{"compound": "Ni9Sn2Sb", "space_group": "P4/mmm", "system": "Pt substituting for Ni (site 4 of 4), 1 in 36", "method": "r2SCAN meta-GGA", "average DOS within approximately ±0.4 eV of the Fermi level [states/eV per atom]": 0.595}
{"compound": "La2FePdO6", "space_group": "R-3", "method": "DFT (PBEsol)", "remark": "not the ground state", "formation energy from the elements [eV atom⁻¹]": -2.23}
{"compound": "MoIr6Rh", "space_group": "P-6m2", "system": "neutral Ir vacancy (V_Ir) (site 1 of 2), pure-element reservoirs, 24-atom supercell", "method": "HSE06 hybrid DFT", "remark": "doubtful: it includes the strain energy of another functional's geometry", "defect formation enthalpy ΔHf [eV]": 1.92}
{"compound": "Na2ZrGe2O7", "space_group": "P-1", "system": "substitutional S impurity at the O site (S_O) (site 4 of 7), 1 of 14 replaced", "method": "HSE06 hybrid DFT", "substitution energy [eV]": 2.42}
{"compound": "ZrPdSn", "space_group": "P6_3/mmc", "method": "SevenNet-0 (machine-learned potential)", "formation energy from the elements [eV atom⁻¹]": -0.73}
{"compound": "NaCuC2(110) surface", "space_group": "P4/mmm", "system": "t_film = 10.5 Å", "method": "DFT (PBEsol)", "surface energy γ [J/m^2]": 0.19}
{"compound": "TiPt3SSe7", "space_group": "Cm", "system": "substitutional Rh impurity at the Pt site (Rh_Pt) (site 3 of 3), 1 of 6 replaced", "method": "rVV10", "remark": "doubtful: it relaxed to a cell whose proportions differ from the given one's by over 8%", "average DOS within approximately ±0.4 eV of the Fermi level [states/eV per atom]": 0.227}
{"compound": "Nb5Co4Ru2Pt", "space_group": "Imm2", "method": "DFT (PBEsol)", "formation energy from the elements [eV atom⁻¹]": -0.19}